At the EAM (force field) level, monoclinic Ni3PtCu4 [P2/m] (remark: without LO-TO splitting) shows a highest optical phonon frequency at Γ of 296 cm^-1. According to rVV10, triclinic ordered Hf0.5Zr0.5SnSe4 [P-1] has a V/N of 27 Å³ per atom. At the HSE03 level, δ-WN [P-6m2] (+2.25% shear strain between [0001] and [1-100]) shows an electronic density of states near the Fermi level (within about 0.2 eV) of 0.452 states/eV per atom, a ⟨v_F⟩ of 7.870 10⁵ m/s, a strain energy E_s of 2.121 meV/atom and a shear component of the stress tensor of 3.119 GPa. At the HSE06 level, Al4N3P [Cm] (on the lattice of Ga4N3P) shows a calculated E_g of 1.0 eV. According to r2SCAN, cubic Ca6CrSO7 [F-43m] (remark: doubtful: the average over energy may be far from the value at the Fermi level itself, and can even change the other way) has an electronic density of states near the Fermi level (within about 0.4 eV) of 0.272 states/eV per atom. At the rVV10 level, trigonal MnRe2O8 [P-3m1] (biaxial ε_∥ = +0.5%, (0001) plane) (remark: not the ground state) shows a magnetic moment of 0.5 μ_B/atom. At the HSE06 level, rhombohedral Cs4CrSiBr12 [R-3m] shows a magnetic moment of 0.1 μ_B/atom. According to HSE06, cubic CaSnF6 [Fm-3m] (remark: doubtful: it includes the strain energy of another functional's geometry) has an E_form of -3.2 eV atom⁻¹. At the LDA level, tetragonal CoPd5Si3 [I-4m2] shows an electronic density of states near the Fermi level (within about 0.2 eV) of 0.374 states/eV per atom. According to PET-OMat-S (machine-learned potential), monoclinic IrNiCu2 [C2/m] (biaxial ε_∥ = -2%, (100) plane) has a strain energy E_s of 13.44 meV/atom and a mean in-plane stress σ_∥ (positive = tensile) of -9.117 GPa. According to MACE-MPA-0 (machine-learned potential), hexagonal Zr4HfSiN2 [P-6m2] (biaxial ε_∥ = -1.2%, (0001) plane) has a V/N of 17 Å³ per atom. According to WC, Hg2SiGe2 [Cm] has an electronic density of states near the Fermi level (within about 0.2 eV) of 0.264 states/eV per atom. According to PBEsol, BaTiS4 [C2/c] (+2% biaxial strain in the (100) plane, other dimensions held) has a strain energy E_s of 5.646 meV/atom and a mean in-plane stress σ_∥ (positive = tensile) of 1.723 GPa. According to PBEsol, cubic Fe7Al [Fm-3m] has a V/N of 11 Å³ per atom. At the SevenNet-0 (machine-learned potential) level, tetragonal NaMgAsO4 [I-4] shows a second-order elastic constant C44 of 21.42 GPa, a Poisson's ratio from the Hill-averaged bulk and shear moduli of 0.313, a polycrystalline longitudinal sound velocity of 4.855 km/s, a polycrystalline shear wave velocity of 2.533 km/s and an elastic-constant Debye temperature T_D of 335.7 K. According to HSE06, monoclinic BaCuNiF6 [C2] has a calculated E_g of 4.4 eV. At the PBEsol level, W2Ti [Cmcm] shows a V/N of 16 Å³ per atom. According to PBEsol, rhombohedral Mg7S5Se2 [R-3m] (biaxial ε_∥ = -0.8%, (0001) plane) has a calculated minimum direct band gap of 2.793 eV. At the OFR2 level, rhombohedral PdAg6 [R-3m] shows an electronic density of states near the Fermi level (within about 0.2 eV) of 0.268 states/eV per atom. At the HISS level, triclinic C18H12N4 [P-1] (2 GPa) shows a calculated minimum direct band gap of 2.380 eV. According to r²SCAN-L, trigonal AlGa2N2P [P3m1] has a V/N of 14 Å³ per atom. At the r²SCAN+D3(BJ) level, tetragonal XeF4 [I4/m] (4 GPa) shows a direction-averaged hole mass m_h (harmonic mean) of 2.165 m_e, a polycrystalline shear modulus in the Voigt-Reuss-Hill approximation of 20.67 GPa, a VRH-averaged elastic modulus E of 53.54 GPa, a second-order elastic constant C11 of 85.82 GPa and a second-order elastic constant C12 of 35.93 GPa. At the r2SCAN level, tetragonal ordered ScZr0.5Ti0.5Co2 [P4/mmm] (biaxial ε_∥ = +2.4%, (100) plane) (remark: doubtful) shows a V/N of 16 Å³ per atom. According to r2SCAN, tetragonal MnRu5Ga4 [P4/mmm] (remark: without LO-TO splitting) has a highest optical phonon frequency at Γ of 283 cm^-1.